First-principles data

MgAg2TeSe4 (space group Imma), Imma ordering, 46% unlike pairs | WC (remark: doubtful: it includes the strain energy of another functional's geometry) | heat of formation -0.35 eV per atom
HgCd3Se4 (space group R3m), on the lattice of HgCd3S4 | LMBJ | calculated bandgap energy 1.35 eV
TaNbWMo (space group P-43m) | rev-vdW-DF2 | calculated bandgap energy 0.00 eV
KBrI6 (space group R-3m) | HSE06 | calculated E_g (direct) 2.144 eV | hole conductivity effective mass (directional harmonic mean) 1.661 m_e